| crystal | space group | case | method | remark | result |
|---|---|---|---|---|---|
| diamond-cubic Ge | Fd-3m | Si on Ge's site next to interstitial H, at the measured lattice, charge 0, spin 1/2, about C3v symmetry | r2SCAN on HSE06 geometries | this charge is never the stable one; probably depends on the cell's size | integrated spin density summed over all Ge sites 0.78 electrons; integrated spin density summed over all H sites 0.08 electrons; integrated spin density summed over all Si sites 0.14 electrons |
| zinc-blende SiGe | No. 216 | P incorporated on the Si sublattice next to P incorporated on the Ge sublattice, an ordered alloy, charge +1, spin 1/2, about C3v symmetry | PBEsol on HSE06 geometries | - | integrated spin density summed over all Ge sites 0.24 electrons; integrated spin density summed over all P sites 0.49 electrons; integrated spin density summed over all Si sites 0.27 electrons |